Formula	Space group	Case	Theory	Result	lab value
CaIrOS2	Cmcm	at 2.5 GPa	MACE-MPA-0+D3(BJ) (machine-learned potential)	volume 16 Å³ per atom	-
beta-SSn	Cmcm	uniaxially strained by +2.4% along [001], zero transverse strain	LDA	computed band gap 0.4 eV	unstrained SSn (α, herzenbergite): band gap = 1.1 eV (bulk)